Simulation summary

antifluorite Na₂S [Fm3̄m] (+1% isotropic strain within the (001) plane) was studied in PBE0@PBE, where its calculated smallest direct gap equals 4.015 eV.